DFT results

compound	space group	theory	mean bond length between the S site and its 3 nearest neighbours [Å]
HfPtS4	P2/m	rev-vdW-DF2	2.487
AgS	C2/c	LDA	2.435